ordered GeSe0.5S1.5 (I-42d) by HSEsol → formation enthalpy -0.36 eV atom⁻¹